| Compound | Symmetry | Case | Functional | Remark | Substitution energy E_sub [eV] |
|---|---|---|---|---|---|
| akimotoite (MgSiO3) | R-3 | germanium substitutional on magnesium (Ge(Mg)), 1-in-8 replacement | PBEsol | - | 5.30 |
| Fe2VNb | P4/mmm | titanium substitutional on vanadium (Ti(V)), 1-in-8 replacement | r²SCAN | doubtful | -0.25 |